Relaxed structures from a DFT study of Si on Hf's site near the interface of amorphous HfO2 on amorphous InGaZn4O7

They can include metastable forms and reference structures, such as a clean host or a free molecule. Learned potentials proposed many of the starting structures, and made any amorphous part.

A periodic cell (Ga11Hf39In11O157SiZn44, charge +2), relaxed in r2SCAN:
263
Lattice="11 0 0 0 11 0 0 0 26.5684" pbc="T T T"
O 4.393 8.558 0.214
O 10.931 7.044 0.587
O 2.95 6.442 0.689
O 9.746 9.434 0.84
In 1.536 2.417 0.863
O 6.784 8.903 0.922
Zn 0.231 10.696 1.01
Zn 7.344 7.036 1.11
O 6.192 5.457 1.274
Zn 5.92 1.728 1.455
O 1.378 4.39 1.494
Zn 2.87 8.3 1.548
O 5.183 10.918 1.53
In 8.014 10.442 1.566
O 1.852 9.873 1.661
O 10.919 1.488 1.99
Zn 4.458 5.935 1.974
O 7.851 1.38 2.247
Zn 10.201 7.893 2.211
Zn 3.354 10.966 2.214
O 2.679 1.775 2.493
Zn 5.569 9.068 2.533
O 5.463 3.162 2.628
O 8.959 4.054 2.626
Ga 9.356 2.287 2.725
Zn 6.984 4.3 2.655
O 8.451 7.179 2.762
O 4.292 7.706 2.902
Zn 1.515 5.089 3.246
O 3.498 5.327 3.612
O 7.096 9.896 3.579
Zn 1.025 1.745 3.722
O 0.162 6.433 3.651
In 3.777 3.134 3.756
O 10.296 9.086 3.916
O 4.052 10.465 4.045
In 9.11 5.623 4.089
Zn 5.836 0.162 4.4
O 1.76 3.432 4.447
Zn 8.24 8.593 4.421
O 9.997 1.793 4.472
O 7.165 4.789 4.592
Ga 3.663 6.944 4.62
O 2.243 8.263 4.593
Zn 10.183 10.86 4.7
Ga 0.454 7.876 4.773
O 5.061 1.959 5.049
O 1.315 0.209 5.109
Ga 2.781 9.94 5.196
Zn 6.415 3.265 5.402
O 8.351 7.114 5.643
O 5.107 7.277 5.715
O 10.109 4.863 5.841
Zn 1.099 4.581 5.922
Zn 6.601 6.048 6.048
Zn 9.607 2.972 6.07
O 8.967 10.333 6.118
O 2.43 5.996 6.242
O 6.056 10.763 6.403
O 0.159 7.865 6.587
Ga 1.234 1.238 6.674
O 7.809 2.325 6.712
Zn 5.427 8.9 6.694
Zn 4.707 1.222 6.792
O 5.402 4.387 6.827
Ga 7.74 0.418 6.934
O 0.485 2.877 6.923
O 3.332 9.392 6.92
In 9.548 6.47 7.288
O 2.9 1.028 7.443
Zn 3.769 5.185 7.421
Zn 10.236 9.48 7.367
Zn 2.061 7.591 7.527
O 0.224 0.147 7.77
O 7.71 5.403 7.879
In 6.633 3.532 8.34
O 6.426 8.259 8.295
O 5.263 1.911 8.549
Ga 2.718 10.363 8.525
Zn 0.697 3.781 8.702
O 10.802 5.514 8.714
O 7.776 0.175 8.756
O 3.579 6.809 8.767
O 9.462 8.286 8.759
O 2.665 4.038 8.853
O 1.585 8.938 8.945
Zn 3.361 2.253 9.266
Zn 4.695 8.28 9.347
Ga 0.33 0.81 9.5
In 6.787 6.357 9.462
Zn 5.822 0.41 9.604
O 4.271 10.148 9.65
O 10.785 2.494 9.83
In 7.784 9.242 9.798
O 2.135 0.672 9.902
O 5.38 4.839 9.962
O 7.398 3.044 10.313
In 10.987 8.798 10.301
Zn 8.282 1.283 10.377
In 3.314 5.452 10.354
Ga 10.351 5.839 10.436
O 10.224 10.727 10.431
O 8.473 6.065 10.78
O 6.183 7.888 10.765
O 6.948 10.852 11.118
O 4.08 2.058 11.158
O 0.583 7.018 11.194
Zn 5.63 3.319 11.295
Zn 8.439 4.208 11.517
O 8.985 8.758 11.546
In 3.473 10.934 11.63
O 10.441 4.488 11.685
Zn 10.815 2.592 11.788
O 2.291 4.622 12.019
O 3.765 6.884 12.008
O 1.721 9.821 12.098
O 9.13 1.53 12.158
Zn 9.351 10.55 12.225
Zn 2.172 7.968 12.277
Zn 2.74 2.724 12.447
Ga 5.284 7.891 12.366
Zn 8.297 7.202 12.466
O 4.743 9.578 12.715
Zn 0.572 5.519 13.003
Zn 6.331 10.695 12.992
O 1.042 1.884 13.104
O 5.222 4.05 13.057
O 8.155 4.056 13.4
Zn 3.631 5.225 13.366
O 6.508 7.138 13.532
Zn 0.997 10.93 13.53
O 3.735 0.837 13.617
O 6.549 1.563 13.643
Ga 8.27 2.263 13.674
O 9.648 6.557 13.743
O 1.348 7.42 13.92
O 10.264 10.046 13.912
Zn 6.574 5.025 14.069
Zn 10.55 8.172 14.187
O 7.345 9.663 14.334
O 3.076 3.276 14.454
Hf 4.905 2.316 14.565
O 0.187 4.306 14.601
O 9.355 1.483 14.904
Hf 1.208 2.685 15.116
O 3.335 5.989 15.074
Zn 3.548 10.689 15.247
Hf 8.844 10.548 15.395
O 1.506 0.339 15.454
Hf 9.648 5.417 15.481
O 7.61 5.956 15.467
Hf 7.028 7.935 15.514
O 5.474 4.002 15.803
Hf 2.118 7.483 15.822
O 8.955 8.447 16.013
O 3.562 8.912 16.006
O 4.772 1.04 16.128
O 8.503 3.812 16.132
O 0.215 6.678 16.196
O 7.614 0.734 16.526
O 0.013 2.295 16.653
Hf 3.713 4.794 16.675
O 0.94 9.074 16.73
O 5.791 6.759 16.848
O 2.256 3.416 16.861
O 6.162 9.281 16.852
Si 0.811 10.734 16.877
O 10.155 10.821 16.954
Hf 9.021 2.191 17.107
Hf 6.933 4.902 17.308
O 9.142 5.98 17.463
O 3.087 6.686 17.516
Hf 5.955 0.233 17.607
Hf 10.296 7.803 17.7
Hf 4.637 8.146 17.762
O 1.479 0.62 18.051
O 7.477 3.037 18.312
O 4.946 4.505 18.272
Hf 0.973 2.606 18.466
O 10.25 3.645 18.498
O 4.512 10.072 18.657
O 8.54 8.467 18.775
O 9.785 1.159 19.008
O 7.362 0.161 19.079
O 5.199 1.68 19.087
O 7.338 5.812 19.126
O 0.119 6.511 19.133
O 10.963 9.182 19.121
O 2.23 4.09 19.332
Hf 9.337 5.174 19.436
O 5.36 7.589 19.653
Hf 9.194 10.253 19.655
Hf 4.218 3.549 19.903
Hf 7.114 2.065 20.185
Hf 7.413 7.584 20.204
O 9.154 1.371 20.325
Hf 4.32 0.115 20.372
Hf 1.535 5.695 20.377
O 0.599 2.301 20.511
O 2.492 7.579 20.635
O 2.317 10.713 20.633
O 8.417 3.788 20.691
Hf 1.133 9.128 20.758
O 3.416 1.953 20.924
O 5.847 3.458 21.035
O 10.733 4.804 21.012
O 8.865 6.557 21.057
O 3.594 5.208 21.168
O 8.157 9.484 21.236
O 10.61 10.426 21.265
O 6.059 0.59 21.372
Hf 4.523 7.313 21.54
Hf 9.966 2.9 21.674
O 4.573 9.494 21.664
Hf 1.697 1.28 21.827
O 10.955 7.891 22.101
O 6.487 7.96 22.121
O 1.402 5.828 22.452
O 7.902 2.316 22.589
O 5.684 5.781 22.591
Hf 9.989 6.014 22.696
Hf 6.337 10.052 22.659
O 10.913 1.431 22.916
O 1.882 3.226 22.94
Hf 6.61 3.982 22.881
O 1.706 9.515 22.911
Hf 9.711 9.609 22.881
Hf 3.115 4.713 23.173
O 3.574 7.204 23.346
O 10.277 4.003 23.377
O 8.133 5.375 23.468
Hf 1.527 7.587 23.529
O 4.69 3.409 23.624
O 8.164 10.681 23.554
O 2.521 0.902 23.682
O 8.848 7.91 23.653
Hf 6.933 7.002 24.022
O 5.69 0.52 24.188
O 5.931 8.814 24.492
Hf 7.77 1.369 24.636
Hf 0.507 2.519 24.556
O 10.95 6.639 24.591
O 10.737 9.532 24.656
Hf 4.083 1.829 24.855
O 7.184 3.432 24.917
O 2.469 5.626 24.896
Hf 1.862 10.384 24.856
Zn 9.088 4.018 25.046
O 9.541 1.976 25.137
O 5.532 6.018 25.228
O 2.173 8.397 25.294
Hf 3.897 7.147 25.52
O 2.392 2.854 25.575
Hf 9.811 7.997 25.709
O 3.639 10.951 25.753
O 10.93 4.044 25.877
O 8.113 6.979 25.867
O 0.85 0.785 25.969
Hf 5.531 10.111 26.1
Zn 5.911 4.31 26.225
O 7.279 0.28 26.279
O 5.12 2.521 26.398
Hf 1.105 5.578 26.468

A periodic cell (Ga11Hf39In11O157SiZn44, charge -1, net moment 1 μB), relaxed in r2SCAN:
263
Lattice="11 0 0 0 11 0 0 0 26.5684" pbc="T T T"
O 4.388 8.601 0.115
O 10.964 7.09 0.531
O 2.956 6.458 0.665
In 1.496 2.477 0.894
O 6.756 8.94 0.932
O 9.719 9.458 0.883
Zn 7.346 7.084 1.111
Zn 0.129 10.771 1.069
O 6.176 5.529 1.31
O 1.895 9.966 1.298
Zn 5.897 1.777 1.473
O 1.277 4.451 1.463
Zn 2.883 8.354 1.471
O 5.183 10.962 1.512
In 7.994 10.459 1.629
O 10.855 1.547 2.031
Zn 4.434 5.98 1.991
Zn 3.331 0.03 2.129
Zn 10.153 7.884 2.181
O 7.794 1.413 2.306
O 2.635 1.816 2.508
O 5.363 3.25 2.561
Zn 5.546 9.104 2.554
O 8.888 4.098 2.668
Zn 6.914 4.341 2.705
Ga 9.289 2.337 2.791
O 8.417 7.221 2.759
O 4.229 7.773 2.868
Zn 1.457 5.154 3.217
O 3.441 5.394 3.603
O 0.107 6.5 3.605
O 7.049 9.931 3.594
Zn 0.975 1.821 3.738
In 3.735 3.197 3.78
O 10.264 9.166 3.884
O 3.999 10.533 3.966
In 9.022 5.702 4.116
Zn 5.788 0.223 4.385
O 1.701 3.517 4.428
O 9.959 1.853 4.521
O 2.188 8.34 4.54
O 7.075 4.854 4.619
Ga 3.601 7.003 4.63
Zn 8.231 8.747 4.574
Ga 0.401 7.936 4.737
Zn 10.165 10.917 4.742
O 5.042 2.03 5.025
O 1.276 0.269 5.084
Ga 2.756 10.01 5.155
Zn 6.394 3.325 5.495
O 8.258 7.172 5.664
O 5.062 7.359 5.69
O 10.046 4.948 5.835
Zn 1.043 4.695 5.912
Zn 9.572 3.058 6.117
Zn 6.515 6.107 6.108
O 8.894 10.298 6.082
O 2.414 6.087 6.228
O 6.023 10.817 6.37
O 0.086 7.872 6.533
Ga 1.181 1.352 6.628
O 7.786 2.381 6.721
Zn 5.384 8.951 6.746
Zn 4.7 1.286 6.778
Ga 7.718 0.459 6.915
O 0.485 3.011 6.916
O 5.328 4.455 6.869
O 3.341 9.462 6.853
In 9.447 6.553 7.322
O 2.855 1.097 7.352
Zn 10.304 9.538 7.375
Zn 3.706 5.276 7.489
Zn 2.015 7.664 7.499
O 10.974 0.396 7.646
O 7.59 5.517 7.956
In 6.574 3.629 8.424
O 6.355 8.324 8.361
Ga 2.689 10.453 8.426
O 5.218 1.989 8.523
O 1.353 9.169 8.624
O 7.697 0.247 8.728
Zn 0.642 3.847 8.724
O 10.604 5.468 8.711
O 9.428 8.362 8.724
O 3.465 6.912 8.844
O 2.6 4.14 8.876
Zn 3.31 2.35 9.219
Ga 0.214 0.913 9.409
Zn 4.649 8.346 9.466
Zn 5.762 0.492 9.612
In 6.717 6.438 9.62
O 4.186 10.236 9.576
O 2.025 0.781 9.773
In 7.761 9.319 9.777
O 10.713 2.582 9.885
O 5.312 4.876 10.033
In 0.008 8.905 10.264
O 10.076 10.849 10.33
Zn 8.29 1.344 10.399
O 7.354 3.095 10.425
In 3.241 5.504 10.442
Ga 10.294 5.862 10.454
O 8.437 6.082 10.867
O 0.638 7.019 10.901
O 6.049 7.986 10.886
O 4.022 2.08 11.056
O 6.954 10.959 11.082
Zn 5.53 3.333 11.35
O 8.995 8.816 11.488
In 3.263 10.965 11.511
Zn 8.413 4.241 11.641
O 1.589 9.681 11.623
Zn 10.807 2.59 11.839
O 10.417 4.522 11.762
O 2.293 4.526 12.105
O 3.737 6.842 12.131
Zn 2.079 7.932 12.12
Zn 9.454 10.596 12.197
O 9.108 1.576 12.287
Zn 2.729 2.635 12.502
Zn 8.283 7.345 12.497
Ga 5.153 7.971 12.614
O 4.714 9.787 12.551
Zn 6.383 10.792 12.908
Zn 0.586 5.385 13.07
O 0.962 1.834 13.213
O 5.127 3.992 13.18
O 6.557 7.005 13.414
O 3.693 1.014 13.454
Zn 3.514 5.216 13.547
O 8.188 4.101 13.578
O 1.33 7.068 13.644
O 6.55 1.599 13.785
Ga 8.279 2.269 13.822
O 9.49 6.666 13.886
O 10.189 9.992 13.874
Zn 6.506 5.075 13.964
Zn 0.917 10.975 14.081
Zn 10.739 8.114 14.203
O 7.184 9.588 14.266
O 2.212 9.648 14.453
O 2.93 3.233 14.566
Zn 4.059 10.288 14.554
Hf 4.813 2.261 14.658
O 4.602 8.253 14.672
O 10.95 4.315 14.762
O 9.293 1.548 15.184
Hf 1.125 2.762 15.165
O 3.143 5.885 15.341
Hf 2.485 7.864 15.335
Hf 9.325 5.386 15.43
Hf 8.728 10.274 15.372
Hf 6.53 7.864 15.485
O 7.291 5.936 15.63
O 4.77 0.701 15.998
O 0.832 0.927 15.965
O 5.166 3.813 15.998
O 0.547 7.642 16.005
O 8.543 8.382 16.123
O 8.232 3.835 16.247
O 7.536 0.44 16.543
O 10.434 9.992 16.528
O 1.841 3.511 16.966
Hf 3.461 4.797 16.986
O 5.326 6.504 16.976
O 5.914 9.08 17.019
Hf 8.68 2.106 17.143
O 2.946 8.604 17.096
Hf 6.572 4.747 17.34
O 9.776 6.044 17.316
Si 0.397 0.061 17.419
Hf 10.339 8.06 17.508
Hf 5.805 0.045 17.635
O 10.102 0.919 18.135
O 10.156 3.441 18.115
Hf 4.455 7.932 18.121
O 1.615 0.85 18.245
O 7.229 2.874 18.308
O 3.021 6.215 18.389
O 4.857 4.257 18.459
O 0.259 9.74 18.64
Hf 0.9 2.61 18.715
O 7.534 5.834 18.805
O 8.778 8.607 18.894
O 4.643 9.913 18.936
O 7.413 0.234 18.998
O 5.084 1.527 19.219
Hf 9.371 5.042 19.229
O 0.526 7.268 19.204
O 2.286 3.862 19.479
Hf 9.225 10.507 19.646
O 5.579 7.45 19.838
Hf 4.196 3.313 20.096
Hf 1.858 5.833 20.104
Hf 7.605 7.668 20.248
Hf 7.114 1.966 20.252
O 8.607 3.604 20.436
Hf 1.065 8.912 20.372
O 10.966 4.981 20.512
O 0.475 2.096 20.639
O 2.371 10.442 20.601
Hf 4.336 10.999 20.558
O 8.862 1.091 20.809
O 2.691 7.681 20.812
O 8.923 6.4 20.925
O 5.909 3.428 21.128
O 10.805 10.398 21.086
O 3.329 1.736 21.182
O 3.648 5.155 21.216
O 8.299 9.504 21.254
O 6.134 0.545 21.444
Hf 9.806 2.612 21.749
Hf 4.693 7.348 21.678
Hf 1.569 0.833 21.882
O 4.698 9.46 21.886
O 10.969 7.99 22
O 6.695 7.984 22.158
O 1.401 5.899 22.333
Hf 10.221 5.949 22.454
O 7.874 2.514 22.728
O 5.798 5.872 22.664
Hf 6.575 10.04 22.718
Hf 9.933 9.852 22.915
O 10.809 1.145 23.018
O 1.77 3.202 22.982
Hf 6.536 4.058 23.009
O 1.522 9.759 23.021
O 10.341 3.993 23.124
Hf 2.954 4.675 23.136
O 3.605 7.251 23.391
Hf 1.59 7.726 23.384
O 8.3 5.473 23.462
O 8.295 10.885 23.544
O 4.627 3.479 23.638
O 8.876 8.235 23.749
O 2.365 0.966 23.819
Hf 7.113 7.075 24.09
O 5.747 0.596 24.238
O 0.001 6.76 24.423
Hf 0.561 2.471 24.541
O 6.099 8.899 24.504
Hf 7.754 1.473 24.713
O 10.745 9.712 24.813
Hf 4.072 1.872 24.87
Zn 9.145 4.166 24.875
O 2.498 5.61 24.875
O 7.183 3.56 24.988
O 9.543 2.134 25.1
Hf 1.837 10.415 25.066
O 2.152 8.386 25.231
O 5.616 6.107 25.256
Hf 3.911 7.125 25.488
O 2.411 2.89 25.63
Hf 9.87 8.075 25.649
O 10.989 4.134 25.688
O 3.683 0.017 25.764
O 8.195 7.007 25.902
O 0.801 0.896 26.062
Hf 5.573 10.159 26.09
O 7.334 0.323 26.325
Zn 5.922 4.38 26.289
O 5.143 2.565 26.38
Hf 1.119 5.625 26.411

A periodic cell (Ga11Hf39In11O157SiZn44), relaxed in r2SCAN:
263
Lattice="11 0 0 0 11 0 0 0 26.5684" pbc="T T T"
O 4.371 8.6 0.197
O 10.928 7.091 0.569
O 2.939 6.475 0.681
O 9.713 9.475 0.849
In 1.473 2.47 0.852
O 6.774 8.944 0.895
Zn 0.184 10.738 1.03
Zn 7.333 7.076 1.089
O 6.165 5.517 1.314
Zn 5.915 1.741 1.398
O 1.322 4.438 1.485
Zn 2.827 8.333 1.483
In 7.989 10.479 1.572
O 5.143 10.937 1.554
O 1.813 9.902 1.664
O 10.878 1.523 2.024
Zn 4.418 5.991 1.956
Zn 3.314 0.001 2.201
Zn 10.174 7.921 2.176
O 7.815 1.386 2.345
O 2.639 1.814 2.478
Zn 5.535 9.094 2.479
O 5.459 3.165 2.61
O 8.932 4.076 2.639
Zn 6.956 4.328 2.657
Ga 9.322 2.31 2.761
O 8.435 7.203 2.76
O 4.252 7.756 2.895
Zn 1.498 5.117 3.232
O 3.48 5.357 3.606
O 7.057 9.892 3.571
Zn 1.007 1.777 3.721
In 3.763 3.157 3.721
O 0.138 6.448 3.654
O 10.27 9.11 3.906
In 9.09 5.648 4.087
O 4.004 10.528 4.053
Zn 5.811 0.188 4.356
O 1.75 3.459 4.446
Zn 8.211 8.6 4.4
O 9.979 1.822 4.504
O 7.144 4.813 4.598
Ga 3.651 6.985 4.592
O 2.215 8.284 4.598
Zn 10.157 10.883 4.691
Ga 0.425 7.899 4.76
O 5.043 1.989 5.031
O 1.278 0.226 5.103
Ga 2.749 9.964 5.192
Zn 6.394 3.288 5.402
O 8.328 7.134 5.643
O 5.083 7.294 5.709
O 10.086 4.885 5.844
Zn 1.075 4.602 5.914
Zn 9.581 2.999 6.086
Zn 6.581 6.069 6.054
O 8.941 10.354 6.108
O 2.398 6.013 6.248
O 6.035 10.78 6.377
O 0.13 7.883 6.575
Ga 1.204 1.259 6.663
O 7.786 2.347 6.714
Zn 5.41 8.921 6.682
Zn 4.681 1.231 6.757
O 5.388 4.41 6.829
Ga 7.713 0.438 6.92
O 0.465 2.9 6.924
O 3.316 9.402 6.907
In 9.528 6.488 7.29
O 2.876 1.034 7.415
Zn 3.75 5.204 7.405
Zn 10.211 9.501 7.352
Zn 2.04 7.595 7.518
O 0.19 0.174 7.758
O 7.697 5.414 7.881
O 6.404 8.261 8.279
In 6.608 3.545 8.352
O 5.247 1.915 8.512
Ga 2.701 10.366 8.505
O 7.753 0.187 8.739
Zn 0.692 3.796 8.701
O 10.765 5.508 8.723
O 9.434 8.294 8.729
O 2.659 4.038 8.822
O 3.556 6.802 8.77
O 1.554 8.949 8.913
Zn 3.349 2.257 9.244
Zn 4.682 8.263 9.343
Ga 0.32 0.82 9.493
In 6.795 6.352 9.482
Zn 5.796 0.429 9.588
O 4.259 10.141 9.618
O 10.809 2.509 9.848
In 7.75 9.25 9.774
O 2.126 0.671 9.874
O 5.389 4.82 9.951
O 7.399 3.046 10.318
In 10.958 8.796 10.278
Zn 8.253 1.273 10.385
In 3.321 5.416 10.35
O 10.203 10.729 10.395
Ga 10.34 5.824 10.457
O 8.466 6.053 10.802
O 6.165 7.883 10.754
O 4.082 2.057 11.109
O 6.907 10.853 11.093
O 0.572 7.026 11.156
Zn 5.636 3.305 11.323
O 8.948 8.758 11.494
Zn 8.426 4.213 11.562
In 3.486 10.912 11.595
O 10.443 4.493 11.73
Zn 10.816 2.592 11.806
O 2.299 4.566 11.998
O 3.782 6.834 11.971
O 9.133 1.511 12.145
O 1.723 9.815 12.05
Zn 2.212 7.971 12.191
Zn 9.372 10.531 12.206
Zn 2.739 2.656 12.447
Ga 5.286 7.838 12.372
Zn 8.305 7.238 12.505
O 4.74 9.531 12.685
Zn 0.574 5.553 13.035
Zn 6.328 10.661 12.987
O 1.007 1.871 13.149
O 5.248 4.045 13.075
O 8.136 4.006 13.429
Zn 3.619 5.164 13.371
O 3.795 0.814 13.529
O 6.497 7.072 13.531
O 6.524 1.545 13.577
Zn 1.033 10.896 13.564
Ga 8.246 2.207 13.659
O 9.63 6.59 13.753
O 1.487 7.305 13.816
O 10.286 9.97 13.826
Zn 6.597 5.006 14.129
Zn 10.712 8.123 14.187
O 7.33 9.624 14.319
O 3.084 3.198 14.395
Hf 4.905 2.284 14.562
O 0.195 4.459 14.71
O 9.24 1.404 14.93
Hf 1.182 2.808 15.114
O 3.348 5.845 15.111
Zn 3.742 10.535 15.096
O 1.771 0.042 15.388
Hf 8.895 10.395 15.389
Hf 9.628 5.575 15.6
O 7.582 5.966 15.581
Hf 6.876 7.904 15.558
O 3.874 8.693 15.677
O 5.44 3.927 15.838
Hf 2.275 7.465 15.763
O 0.192 7.154 15.972
O 4.89 0.94 16.066
O 8.751 8.379 16.089
O 8.559 3.937 16.268
O 0.016 2.162 16.518
O 10.558 10.141 16.583
O 7.759 0.486 16.66
O 2.203 3.423 16.84
Hf 3.686 4.755 16.785
O 5.681 6.663 16.889
Si 1.161 10.51 16.855
O 6.148 9.212 16.97
Hf 9.011 2.145 17.089
O 1.678 8.976 17.144
Hf 6.818 4.743 17.364
O 3.064 6.614 17.534
O 9.596 6.149 17.555
Hf 5.974 0.193 17.659
Hf 10.344 8.089 17.654
Hf 4.624 8.088 17.849
O 1.623 0.605 17.939
O 7.364 2.882 18.255
O 10.299 3.682 18.403
O 4.906 4.378 18.37
O 9.936 1.116 18.549
Hf 0.855 2.42 18.464
O 4.512 10.027 18.653
O 8.618 8.625 18.821
O 7.472 5.813 18.961
O 10.938 9.502 19.006
O 5.089 1.601 19.137
O 7.323 0.186 19.166
O 0.408 6.962 19.33
O 2.194 3.94 19.355
Hf 9.4 5.164 19.401
O 5.476 7.577 19.668
Hf 9.265 10.593 19.683
Hf 4.142 3.343 19.997
Hf 7.542 7.702 20.21
Hf 7.143 2.011 20.272
Hf 4.276 0.021 20.401
Hf 1.633 5.648 20.359
O 0.542 2.071 20.54
O 8.496 3.673 20.54
Hf 1.03 8.855 20.498
O 2.322 10.415 20.509
O 2.646 7.527 20.68
O 10.802 4.798 20.921
O 8.852 1.134 20.974
O 3.278 1.738 21.026
O 8.912 6.53 21.017
O 5.818 3.423 21.1
O 3.559 5.085 21.216
O 8.279 9.498 21.301
O 10.838 10.423 21.257
O 6.007 0.587 21.434
Hf 9.925 2.731 21.64
Hf 4.585 7.351 21.573
O 4.614 9.463 21.726
Hf 1.53 0.82 21.814
O 6.577 8.016 22.122
O 10.947 7.966 22.11
O 1.368 5.897 22.434
O 5.707 5.871 22.596
Hf 10.069 5.969 22.632
Hf 6.41 10.085 22.683
O 7.782 2.491 22.782
Hf 9.741 9.786 22.864
O 10.828 1.259 22.997
O 1.749 3.277 22.977
Hf 6.508 4.044 22.972
O 1.737 9.661 22.974
Hf 2.993 4.688 23.188
O 10.242 3.952 23.295
O 3.573 7.278 23.357
O 8.174 5.437 23.463
Hf 1.542 7.701 23.489
O 8.161 10.78 23.628
O 2.385 0.99 23.74
O 4.62 3.46 23.667
O 8.848 8.074 23.709
Hf 6.999 7.066 24.025
O 5.655 0.554 24.246
Hf 0.504 2.516 24.508
O 10.956 6.685 24.547
O 5.939 8.857 24.505
Hf 7.73 1.484 24.675
O 10.752 9.605 24.687
Hf 4.024 1.86 24.864
O 2.47 5.677 24.9
Hf 1.818 10.424 24.926
O 7.147 3.553 25.035
Zn 9.078 4.088 24.989
O 9.508 2.046 25.17
O 5.553 6.079 25.235
O 2.14 8.421 25.307
Hf 3.903 7.179 25.483
O 2.361 2.91 25.589
Hf 9.817 8.047 25.654
O 10.933 4.098 25.811
O 3.606 10.999 25.787
O 8.13 7.004 25.878
O 0.813 0.843 26.037
Hf 5.509 10.164 26.078
Zn 5.861 4.372 26.273
O 7.195 0.41 26.367
O 5.04 2.581 26.41
Hf 1.084 5.621 26.429
